Calculated properties

Crystal  Space group  Case  Theory  Remark  Substitution energy [eV]
Cd5S2Se2Te  No. 8  I replacing Te, 1 in 4  PET-OMat-S (machine-learned potential)  -  -0.07
ZnMg3Ca2  No. 166  Au replacing Zn, 1 in 4  mBEEF  doubtful: it includes the strain energy of another functional's geometry  -1.46